Q: What does r2SCAN give for Ag₃Ga₃Sn in P6₃/mmc, hexagonal?
A: The average Bader charge of Ag is -0.21 e, the average Bader charge of Ga is 0.08 e and the average Bader charge of Sn is 0.38 e.

Q: What does r2SCAN+U give for CaCdFeF₆ in P4₂nm, tetragonal?
A: The average Bader charge of Ca is 1.69 e, the average Bader charge of Cd is 1.51 e, the average Bader charge of Fe is 1.61 e and the average Bader charge of F is -0.80 e.

Task: estimate the r2SCAN result for LaYNi in P2₁/m, monoclinic.
Answer: average Bader charge of La 0.57 e, average Bader charge of Y 1.18 e and average Bader charge of Ni -1.75 e

Q: What does r2SCAN give for stannite Cu₂CdSnSe₄ in I4̄2m, tetragonal?
A: The average Bader charge of Cu is 0.42 e, the average Bader charge of Cd is 0.79 e, the average Bader charge of Sn is 1.21 e and the average Bader charge of Se is -0.71 e.

Task: estimate the r2SCAN result for Nb₁₃V₃ in Amm2, orthorhombic.
Answer: average Bader charge of Nb -0.04 e and average Bader charge of V 0.18 e

Q: What does r2SCAN give for SrRhSn₃ in I4mm, tetragonal?
A: The average Bader charge of Sr is 1.40 e, the average Bader charge of Rh is -1.06 e and the average Bader charge of Sn is -0.11 e.

Q: What does r2SCAN give for Sr₃PdIn₃ in C2/m, monoclinic?
A: The average Bader charge of Sr is 1.32 e, the average Bader charge of Pd is -1.23 e and the average Bader charge of In is -0.91 e.

Q: What does r2SCAN+rVV10 give for In₇Bi₃ in Cmmm, orthorhombic?
A: The average Bader charge of In is 0.10 e and the average Bader charge of Bi is -0.24 e.

Task: estimate the r2SCAN result for Y₃Cu₃Al in C2/m, monoclinic.
Answer: average Bader charge of Y 1.49 e, average Bader charge of Cu -1.67 e and average Bader charge of Al 0.54 e

Q: What does r2SCAN+rVV10 give for KAlP₂S₆ in Fdd2, orthorhombic?
A: The average Bader charge of K is 0.83 e, the average Bader charge of Al is 2.36 e, the average Bader charge of P is 1.28 e and the average Bader charge of S is -0.96 e.

Task: estimate the r2SCAN+U+rVV10 result for RbAgMnBr₆ in P312, trigonal.
Answer: average Bader charge of Rb 0.86 e, average Bader charge of Ag 0.73 e, average Bader charge of Mn 1.38 e and average Bader charge of Br -0.50 e

Task: estimate the r2SCAN+rVV10 result for Cs₅At₂Cl₃ in C2/m, monoclinic.
Answer: average Bader charge of Cs 0.83 e, average Bader charge of At -0.79 e and average Bader charge of Cl -0.86 e

Q: What does r2SCAN give for Na₂NbReO₆ in P2₁/c, monoclinic?
A: The average Bader charge of Na is 0.90 e, the average Bader charge of Nb is 2.77 e, the average Bader charge of Re is 2.71 e and the average Bader charge of O is -1.21 e.

Q: What does r2SCAN give for RbCdPdF6 in Imma?
A: The average Bader charge of Rb is 0.93 e, the average Bader charge of Cd is 1.53 e, the average Bader charge of Pd is 1.59 e and the average Bader charge of F is -0.68 e.

Q: What does r2SCAN+U give for Pu₂HCl₃ in C2/m, monoclinic?
A: The average Bader charge of Pu is 1.50 e, the average Bader charge of H is -0.72 e and the average Bader charge of Cl is -0.76 e.

Task: estimate the r2SCAN+rVV10 result for Rb₃K₂InBr₆ in C2/m, monoclinic.
Answer: average Bader charge of Rb 0.83 e, average Bader charge of K 0.84 e, average Bader charge of In 0.71 e and average Bader charge of Br -0.82 e

Task: estimate the r2SCAN result for MgZrZn4 in P6/mmm.
Answer: average Bader charge of Mg 1.56 e, average Bader charge of Zr 1.32 e and average Bader charge of Zn -0.72 e

Q: What does r2SCAN+rVV10 give for In₇GaP₈ in F4̄3m, cubic?
A: The average Bader charge of In is 0.96 e, the average Bader charge of Ga is 0.92 e and the average Bader charge of P is -0.96 e.

Q: What does r2SCAN give for Zr₂CoSi in P2₁/m, monoclinic?
A: The average Bader charge of Zr is 1.44 e, the average Bader charge of Co is -1.47 e and the average Bader charge of Si is -1.41 e.

Q: What does r2SCAN give for Pt₃InO₆ in Cmmm, orthorhombic?
A: The average Bader charge of Pt is 1.28 e, the average Bader charge of In is 1.92 e and the average Bader charge of O is -0.96 e.

Q: What does r2SCAN give for Zr₂MnRu in Fm3̄m, cubic?
A: The average Bader charge of Zr is 1.29 e, the average Bader charge of Mn is -0.55 e and the average Bader charge of Ru is -2.03 e.

Q: What does r2SCAN give for HfZrPd₄Ga₂ in P6̄m2, hexagonal?
A: The average Bader charge of Hf is 1.84 e, the average Bader charge of Zr is 1.79 e, the average Bader charge of Pd is -1.06 e and the average Bader charge of Ga is 0.30 e.

Task: estimate the r2SCAN result for Pd₃B in Pnma, orthorhombic.
Answer: average Bader charge of Pd -0.08 e and average Bader charge of B 0.24 e

Task: estimate the r2SCAN+rVV10 result for Cs₂CdHfS₄ in Fddd, orthorhombic.
Answer: average Bader charge of Cs 0.83 e, average Bader charge of Cd 0.80 e, average Bader charge of Hf 2.04 e and average Bader charge of S -1.13 e